Calculated properties

When a tin substitutional on lead (SnPb) (next to 5 S and 1 Se) in tetragonal Pb$_3$S$_2$Se [P4/mmm, #123] (on 1 of 12 sublattice sites) is calculated with r²SCAN, the substitution energy is 0.47 eV.
We ran BEEF-vdW on a magnesium substitutional on zinc (MgZn) (next to 4 Sc, 3 Zn and 4 Zr) in rhombohedral Sc$_2$Zr$_3$Zn$_2$ [R3m, #160] (on 1 of 8 sublattice sites) (remark: doubtful: it includes the strain energy of another functional's geometry) and found that its substitution energy is 0.67 eV.
We ran PET-OMat-S (machine-learned potential) on a gallium substitutional on tin (GaSn) in monoclinic CaSn$_2$Br$_6$ [C2/m, #12] (on 1 of 6 sublattice sites) (remark: doubtful: it includes the strain energy of another functional's geometry) and found that its substitution energy is 0.91 eV.
When Be substituting for Ni in Ni3C [R-3c] (1 in 24) is calculated with HSE06, the substitution energy is -0.09 eV.
We ran PET-MAD-S 1.6 (machine-learned potential) on a gallium substitutional on germanium (GaGe) (4-fold site) in tetragonal La$_2$AgCu$_4$Ge$_3$ [P$\bar{4}$m2, #115] (on 1 of 12 sublattice sites) and found that its substitution energy is 0.15 eV.
When Si substituting for C in gamma-MoC [P-6m2] (1 in 18) is calculated with GAM (remark: doubtful: it includes the strain energy of another functional's geometry), the substitution energy is 1.23 eV.
We ran optB88-vdW on a phosphorus substitutional on nitrogen (PN) (site 4 of 4) in trigonal Nb$_5$WC$_2$N$_4$ [P3m1, #156] (on 1 of 16 sublattice sites) (remark: doubtful: it includes the strain energy of another functional's geometry) and found that its substitution energy is 3.54 eV.
We ran optB88-vdW on a gallium substitutional on aluminum (GaAl) (site 2 of 3) in orthorhombic FeAl$_6$ [Cmcm, #63] (on 1 of 24 sublattice sites) (remark: doubtful: it includes the strain energy of another functional's geometry) and found that its substitution energy is 0.24 eV.
When a cadmium substitutional on zinc (CdZn) (14-fold site) in monoclinic LaPd$_4$Zn$_8$ [C2/m, #12] (on 1 of 16 sublattice sites) is calculated with HSE06, the substitution energy is 0.15 eV.
We ran HSE06 on a carbon substitutional on nitrogen (C$_{\mathrm{N}}$) (site 1 of 3) in hexagonal VW$_5$N$_6$ [P$\bar{6}$m2, #187] (on 1 of 24 sublattice sites) (remark: doubtful: it includes the strain energy of another functional's geometry) and found that its substitution energy is -0.82 eV.
When a magnesium substitutional on sodium (MgNa) (site 1 of 2) in rhombohedral Na$_2$AgPbCl$_6$ [R3, #146] (on 1 of 8 sublattice sites) is calculated with PBEsol, the substitution energy is -1.62 eV.
We ran PET-OMat-S (machine-learned potential) on a silicon substitutional on gallium (SiGa) in trigonal In$_2$GaAs$_2$Sb [P$\bar{3}$m1, #164] (on 1 of 4 sublattice sites) and found that its substitution energy is 0.38 eV.
When a bromine substitutional on sulfur (BrS) (site 6 of 7) in trigonal MgZn$_7$S$_7$Se [P3m1, #156] (on 1 of 21 sublattice sites) is calculated with PBEsol, the substitution energy is 1.92 eV.
When an antimony substitutional on tellurium (SbTe) (site 2 of 4) in monoclinic Pb$_5$SnTe$_6$ [P2/m, #10] (on 1 of 12 sublattice sites) is calculated with HSE06 (remark: doubtful: it includes the strain energy of another functional's geometry), the substitution energy is 1.35 eV.
We ran SCAN+rVV10 on a calcium substitutional on strontium (CaSr) in orthorhombic SrY$_2$O$_4$ [Cmcm, #63] (on 1 of 4 sublattice sites) (remark: doubtful: it includes the strain energy of another functional's geometry) and found that its substitution energy is -0.06 eV.
We ran N12 on a cadmium substitutional on aluminum (CdAl) in orthorhombic CuAlSTe [I2$_1$2$_1$2$_1$, #24] (on 1 of 8 sublattice sites) (remark: doubtful: it includes the strain energy of another functional's geometry) and found that its substitution energy is 0.82 eV.